TiV₃B₄ [Cm]
functional: RPA@r2SCAN
energy of mixing from VB and TiB in the Cmcm structure: -0.106 meV/atom